First-principles data

RuPd2NiSi4 [Pm] was studied in MACE-MPA-0 (machine-learned potential), where its lowest optical phonon frequency at Γ (imaginary shown as negative) equals 99.16 cm⁻¹. Within MACE-MPA-0+D3(BJ) (machine-learned potential), LiFeO3 [R-3] is found to have a lowest optical phonon frequency at Γ (imaginary shown as negative) of 175.4 cm⁻¹. Co5Si6 [Immm] was studied in PBEsol, where its lowest optical phonon frequency at Γ (imaginary shown as negative) equals 129.3 cm⁻¹. Hg2SiSe4 [I-42m] was studied in PBEsol, where its lowest optical phonon frequency at Γ (imaginary shown as negative) equals 33.86 cm⁻¹.